Calculated properties

crystal	system	method	remark	C_Q (e²qQ/h) of ¹⁷O [MHz]	electric-field-gradient (EFG) asymmetry η
amorphous In-Ga mixed oxide with a molar In-to-Ga ratio of 1:2	O atom (bonded to 1 In and 2 Ga; 3.33 Å from the defect) at an O vacancy (charge 0; the missing O was bonded to 1 In and 3 Ga; nearest metals Ga at 1.6 Å, Ga at 1.7 Å, Ga at 2.3 Å, In at 2.7 Å and Ga at 3.2 Å)	DFT (r2SCAN)	such values missed their lab check; a learned potential made the glass	4.99	0.53